Computed values

| Crystal | System | Functional | Remark | Longitudinal sound speed along c at open circuit [km/s] |
|---|---|---|---|---|
| La-substituted wurtzite Al₀.₇₅Sc₀.₂₅N (8.33% cation-site substitution) | (0001) film at +2% biaxial strain, one quasi-random Al32Sc12La4N48 cell | r2SCAN+rVV10 | not checked against measurements | 8.23 |
| wurtzite Al0.67Sc0.33N with Ge on 12.5% of the cation sites and compensating vacancies on 4.17% of the cation sites | stress-free, one quasi-random Al24Sc16Ge6N48 cell | HSE | - | 8.30 |
| wurtzite GaN with In on 4.17% of the cation sites | stress-free, one quasi-random Ga46In2N48 cell | GGA-PBEsol | not checked against measurements | 7.83 |
| hexagonal wurtzite Al₀.₇₅Sc₀.₂₅N having Ca on 18.8% of its cation sites and compensating vacancies on 6.25% of its N sites | stress-free, one quasi-random Al27Sc12Ca9N45 cell | r²SCAN | - | 7.66 |